Calculated properties

1. lead hafnium oxide (I4/m, no. 87), +3% biaxial strain parallel to (001), zero out-of-plane strain: DFT (PBEsol) average nearest-neighbor distance 2.019 Å, shortest O–neighbor distance in the first coordination shell 1.924 Å, d_max from O to its first coordination shell 2.056 Å
2. WMoTe4 (P21/m), +3.6% uniaxial strain along [100], other dimensions held: PBE+D3(BJ) average nearest-neighbor distance 2.737 Å, shortest Te–neighbor distance in the first coordination shell 2.699 Å, d_max from Te to its first coordination shell 2.877 Å
3. V4SSe7 (P3m1, no. 156), in the Nb4SSe7 lattice: PBE+D3(BJ) average nearest-neighbor distance 2.497 Å, mean distance d_avg of the 6 nearest atoms from the V site 2.504 Å
4. barium yttrium niobate (Fm-3m, no. 225), +1.5% strain along the [111] axis, no transverse cell relaxation: DFT (PBE) average nearest-neighbor distance 2.238 Å, shortest Y–neighbor distance in the first coordination shell 2.259 Å, d_max from Y to its first coordination shell 2.259 Å
5. Sn3CdO4 (Cm), on the lattice of Sn3GeO4: rev-vdW-DF2 average nearest-neighbor distance 2.175 Å, mean distance d_avg of the 2 nearest atoms from the Cd site 2.271 Å
6. AuCuPd (P2/m, no. 10), [100], [010] shear strain component = +2.4%: DFT (PBEsol) average nearest-neighbor distance 2.584 Å, shortest Au–neighbor distance in the first coordination shell 2.672 Å, d_max from Au to its first coordination shell 2.899 Å
7. AgIn2N (P4/mmm, no. 123), in the AgLi2N lattice: DFT (PBEsol) average nearest-neighbor distance 1.977 Å, mean distance d_avg of the 2 nearest atoms from the In site 1.954 Å
8. GeSiO2S2 (C2, no. 5), [010], [100] shear strain component = +0.75%: DFT (PBEsol) average nearest-neighbor distance 1.856 Å, shortest Ge–neighbor distance in the first coordination shell 1.749 Å, d_max from Ge to its first coordination shell 2.233 Å
9. Hf2Ti6CN3 (C2/m, no. 12), -4.5% strain along the [100] axis, no transverse cell relaxation: r2SCAN meta-GGA average nearest-neighbor distance 2.074 Å, shortest Ti–neighbor distance in the first coordination shell 2.050 Å, d_max from Ti to its first coordination shell 2.142 Å
10. B1 zinc monoxide: PBE+D3(BJ) (remark: doubtful) average nearest-neighbor distance 2.145 Å, mean distance d_avg of the 2 nearest atoms from the Zn site 2.145 Å
11. germanium(II) selenide, 2D form, in the GeTe lattice: DFT-LDA average nearest-neighbor distance 2.567 Å, geometric thickness (center to center of the outermost atoms) 2.646 Å, mean distance d_avg of the 3 nearest atoms from the Se site 2.577 Å
12. SrSbBr (Fmmm, no. 69), in the BaSbBr lattice: DFT (PBE) average nearest-neighbor distance 3.102 Å, mean distance d_avg of the 4 nearest atoms from the Sr site 3.283 Å